DFT results

According to r2SCAN shifted to the HSE06 gap, B6GaO18Sr6Y (space group R-3, no. 148) has an index of refraction at 589 nm for light polarized perpendicular to the c-axis of 1.73 and a refractive index n in the crystallographic c direction at λ = 589 nm of 1.74.